HSE predicts that Ga(SO4)(OH) in C2/c has a calculated E_g^dir of 6.25 eV and a calculated E_g (with SOC) of 6.25 eV. r²SCAN predicts that Lu3Ru2Hg intermetallic in P4/mmm, #123 has an ε_2^inter(0.5 eV) of 29, an ε_2^inter(0.75 eV) of 19, an ε_2^inter(1 eV) of 19, an ε_2^inter(1.25 eV) of 16, an ε_2^inter(1.5 eV) of 13 and an ε_2^inter(2 eV) of 12. r²SCAN gives Cm3Re2O10 in C2/m, #12 an average Bader volume of Cm of 16.7 Å³, an average QTAIM atomic volume of Re of 9.4 Å³ and an average QTAIM atomic volume of O of 12.2 Å³. As measured, BeF2 (phase not stated) has a refractive index of 1.33 (at 590 nm). r2SCAN shifted to the HSE06 gap predicts that α-cristobalite beryllium fluoride in P41212, #92 has a zero-frequency electronic refractive index of 1.31, an electronic dielectric constant of 1.71, a n(589 nm) of 1.31, a long-wavelength birefringence of 0.001, a 589 nm birefringence of 0.001 and an Abbe number V_d of 150. r²SCAN predicts that Pt5Se4 (platinum selenide) in P21/c, #14 has an optical reflectivity R at 450 nm of 46 %, an optical reflectivity R at 550 nm of 54 %, an optical reflectivity R at 633 nm of 56 % and an optical reflectivity R at 650 nm of 57 %. r2SCAN+rVV10 predicts that BaPbBr4 (barium lead bromide) in P4/mmm, #123 has a CBM effective mass of 0.39 m_0. r²SCAN gives Ca2Pt3GaAl4 in P-4m2 an average volume per atom of 18.8 Å^3/atom. r²SCAN gives Nb2Rh3Pd3 intermetallic in Pmmm, #47 an ε_2^inter(3 eV) of 33 and an ε_2^inter(5 eV) of 7.5. r²SCAN gives Ac2Sn2O7 (actinium tin oxide) in Fd-3m, #227 an EFG V_zz (Ac) of -34.5 ×10²¹ V/m², an EFG asymmetry parameter η at the Ac site of 0.00, an EFG V_zz (Sn) of 3.36 ×10²¹ V/m² and an EFG asymmetry parameter η at the Sn site of 0.00. r²SCAN gives Ni2Rh3Pt3 intermetallic in Pmmm, #47 a formation energy per atom of -0.05 eV atom⁻¹. r2SCAN+rVV10 gives K3PaSe4 (potassium protactinium selenide) in Cmmm, #65 a splitting of the top two valence bands of 0.25 eV. r2SCAN+rVV10 shifted to the HSE06 gap predicts that BaSrZnP2 (barium strontium zinc phosphide) in Cmc21, #36 has a zero-frequency electronic refractive index of 2.92, an electronic dielectric constant of 8.54, a n(589 nm) of 3.48, a long-wavelength birefringence of 0.029, a 589 nm birefringence of 0.099 and a direct absorption edge (α = 1 μm⁻¹) of 1.63 eV. HSE predicts that Rb3AuGe4 (rubidium gold germanide) in Pmmn, #59 has a calculated E_g^dir of 1.50 eV, a calculated E_g (with SOC) of 1.23 eV and a calculated smallest direct gap including spin–orbit coupling (SOC) of 1.44 eV. r²SCAN predicts that Hf5CoRu4 intermetallic in P4/mmm, #123 has a rigidity modulus of 99.4 GPa, a Young's modulus E of 255 GPa, a Poisson's ratio of 0.28, a density ρ of 13.5 g/cm^3, a bulk modulus B of 194 GPa and a universal anisotropy factor A_U of 0.19. r2SCAN+rVV10 predicts that K4V2S7 in C2/m has a CBM effective mass of 3.00 m_0. r2SCAN+rVV10 gives Eu3InP3 (europium indium phosphide) in Pnma, #62 an optical reflectivity R at 450 nm of 36 %, an optical reflectivity R at 550 nm of 32 %, an optical reflectivity R at 633 nm of 28 % and an optical reflectivity R at 650 nm of 28 %. r2SCAN+rVV10 predicts that RbEuSb in P4/nmm has an average Rb Bader charge of 0.73 e, an average Eu Bader charge of 1.20 e and an average Sb Bader charge of -1.93 e. r²SCAN predicts that Y3RuCu2 intermetallic in P4/mmm, #123 has a Drude plasma energy ħΩ_p of 4.61 eV, a Fermi-surface rms average of v_F of 5.51 ×10⁵ m/s, a ρ·λ of 13.3 ×10⁻¹⁶ Ω m², a minimum unscreened plasma frequency of 4.53 eV, a largest principal plasma frequency of 4.77 eV and a resistivity × MFP along the best axis of 13.1 ×10⁻¹⁶ Ω m². r²SCAN predicts that Ag5Ga2Al2 intermetallic in C2/m, #12 has an Al quadrupolar coupling magnitude of 3.78 MHz and a highest NQR transition frequency for Al of 1.01 MHz. r2SCAN+rVV10 gives LaBiTe (lanthanum bismuth telluride) in Pnma, #62 an energy above the convex hull of 45 meV atom⁻¹, a cohesive energy of 4.48 eV atom⁻¹, a density ρ of 8.04 g/cm^3 and a ΔH_f (incl. SOC) of -1.377 eV atom⁻¹. r2SCAN shifted to the HSE06 gap+SOC gives CsSnBi in P63mc a zero-frequency electronic refractive index of 4.20, an electronic dielectric constant of 17.6, a n(589 nm) of 3.54, a long-wavelength birefringence of 0.893, a 589 nm birefringence of 0.525 and a direct absorption edge (α = 1 μm⁻¹) of 0.25 eV. r²SCAN gives La2CuInSe4 (lanthanum copper indium selenide) in Cmcm, #63 an E_g (r2SCAN, no SOC) of 0.96 eV. As measured, GdAl2 (Fd-3m) has a saturation moment per atom of 2.3 μB (MgCu2 type (C15), 0 K). r²SCAN predicts that cubic Laves phase GdAl2 has a saturation magnetization of 1.44 T and a spin polarization at E_F of -9 %. r2SCAN+rVV10 gives InTe5 in Cm an average volume per atom of 31.3 Å^3/atom.